Simulation summary

## junction between AlAsP (P content 68.75%) and GaP grown on GaP(110)
HSE06+SOC results
conduction band discontinuity ΔEc (positive if higher in the second layer): 0.621 eV
valence band discontinuity ΔEv (positive if higher in the first layer): -0.278 eV
theoretical energy gap of the first layer: 1.875 eV
theoretical energy gap of the second layer: 2.218 eV